Relaxed structures from a DFT study of the recoil ejection of Cl from the surface of Si(110), with one H on each top Si atom, then modified (added HCl: 2.4 per nm²)

They can include metastable forms, forms that only their symmetry keeps from distorting, and reference structures, such as a clean host or a free molecule. Many lattices were held, and may come from another functional. Learned potentials proposed many of the starting structures, and made any amorphous part.

A slab (3 Cl, 27 H and 60 Si atoms), relaxed in r2SCAN with the first 24 atoms held:
90
Lattice="11.531 0 0 0 10.8715 0 0 0 27.8" pbc="T T F"
H 0 0.874 2
H 3.844 0.874 2
H 7.687 0.874 2
H 1.922 3.203 2
H 5.766 3.203 2
H 9.609 3.203 2
H 0 6.309 2
H 3.844 6.309 2
H 7.687 6.309 2
H 1.922 8.639 2
H 5.766 8.639 2
H 9.609 8.639 2
Si 0 0 3.214
Si 3.844 0 3.214
Si 7.687 0 3.214
Si 1.922 4.077 3.214
Si 5.766 4.077 3.214
Si 9.609 4.077 3.214
Si 0 5.436 3.214
Si 3.844 5.436 3.214
Si 7.687 5.436 3.214
Si 1.922 9.513 3.214
Si 5.766 9.513 3.214
Si 9.609 9.513 3.214
Si 0.002 1.363 5.122
Si 3.845 1.357 5.131
Si 7.687 1.355 5.138
Si 1.926 2.718 5.127
Si 5.767 2.717 5.131
Si 9.606 2.715 5.125
Si 0.001 6.796 5.126
Si 3.846 6.796 5.127
Si 7.683 6.795 5.128
Si 9.608 8.15 5.122
Si 1.923 8.155 5.134
Si 5.765 8.157 5.131
Si 1.926 4.084 7.042
Si 9.602 4.081 7.037
Si 3.85 5.439 7.047
Si 7.68 5.434 7.047
Si 11.529 5.432 7.041
Si 9.613 9.512 7.034
Si 0.003 10.87 7.034
Si 3.844 0.002 7.056
Si 5.761 4.068 7.056
Si 1.923 9.515 7.058
Si 5.766 9.512 7.057
Si 7.69 10.863 7.064
Si -0.001 1.395 8.917
Si 9.624 8.132 8.93
Si 7.701 1.346 8.991
Si 3.828 1.355 8.981
Si 1.925 2.736 8.964
Si 5.768 2.704 8.979
Si 9.603 2.725 8.953
Si 0.009 6.778 8.965
Si 3.849 6.8 8.964
Si 7.689 6.801 8.968
Si 1.919 8.145 8.972
Si 5.771 8.165 8.985
H 11.509 0.545 10.138
H 9.637 9.013 10.135
Si 1.927 4.093 10.884
Si 5.756 4.092 10.885
Si 9.625 4.071 10.872
Si 0.002 5.43 10.887
Si 3.847 5.44 10.877
Si 7.701 5.401 10.857
Si 5.726 9.526 10.901
Si 3.792 10.856 10.89
Si 2.034 9.309 11.006
Si 7.444 0.25 11.067
H 0.721 9.871 11.412
H 6.788 1.328 11.865
H 2.421 8.313 12.043
H 3.821 0.85 12.106
H 1.928 3.207 12.087
H 9.604 3.197 12.08
H 5.744 3.28 12.133
H 3.869 6.293 12.099
H 11.518 6.314 12.09
H 5.673 8.653 12.104
H 10.422 0.556 12.283
H 9.608 9.157 12.528
Si 9.219 10.587 12.508
Cl 7.766 6.589 12.574
Si 8.32 0.296 14.588
Cl 8.084 2.335 14.667
Cl 6.476 10.277 14.768
H 9.101 10.779 15.782
